Simulation summary

Crystal & Case & Theory & Remark & Bader charge of C (ground state) [e] & Bader charge of C (with the core hole, counting its charge) [e] & Adsorbate's gain of Bader electrons with the core hole (which overstates the charge transfer) \\
\hline
α-cristobalite SiO2(101) with 2.4 OSiMe3 and 2.4 OH per nm² & C atom (in C6H10; bonded to 2 C, and to Si of the surface) of reacted 3-hexyne (turned into C7H13 (with CH3 from the slab, on Si)), coverage 0.61 per nm² & r2SCAN on r2SCAN+rVV10 geometries & one of several forms of this termination; other products may be lower & -0.67 & -1.46 & 0.42 \\